| Formula | Case | Method | Remark | Migration barrier of the Au interstitial or interstitialcy (along [-101]) [eV] | Migration barrier of the Au interstitial or interstitialcy (along [1-21]) [eV] |
|---|---|---|---|---|---|
| Au diffusion along the coincidence interface of Ir(111) with O-terminated α-quartz SiO2(0001) | matched at 13:4 surface cells, rotated by 13.9°, SiO2 strained by -0.4% and -0.4% | GGA-PBEsol | the same calculation in r2SCAN missed its lab check; an idealized interface; may depend on the cell's width | 1.39 | 1.39 |